DFT results

ZrCaSiGeO7 (No. 1), under biaxial strain of -1.6% in the (001) plane by GLLB-SC → calculated band gap 8.14 eV
Ta2IrNi8 (C2/m), +0.75% biaxial strain in the (001) plane by HSE06 → calculated band gap 0.00 eV
GaAlPd2Mg6 (No. 25), uniaxially strained by +1% along [010] by HSE06 → calculated band gap 0.00 eV
Pb2Ca2KRb3 (No. 6), under biaxial strain of +1.5% in the (100) plane, other dimensions fixed by HSE06 → calculated band gap 0.00 eV
TlPd2Pt (No. 123), under biaxial strain of +0.8% in the (001) plane by PBEsol → calculated band gap 0.00 eV
NiRu2Mo (No. 123), uniaxially strained by +1.6% along [100] by PBEsol → calculated band gap 0.00 eV
CuZnS2O8 (C2/m), +0.75% biaxial strain in the (001) plane by HISS → calculated band gap 4.36 eV
Pb4Sn5Si3 (No. 156), under biaxial strain of +3% in the (11-20) plane by r2SCAN → calculated band gap 0.00 eV
OsCoBa2O6 (No. 139), at the lattice parameters of Sr2CoOsO6 by AM05 → calculated band gap 0.00 eV
Mg4CaSrO6 (No. 12), under biaxial strain of +1.5% in the (001) plane by DD-RSH-CAM → calculated band gap 6.39 eV
BaAg2MnTe4 (I222) by WC → calculated band gap 0.00 eV
InCuCo (No. 107), at a pressure of 8 GPa by HSE06 → calculated band gap 0.00 eV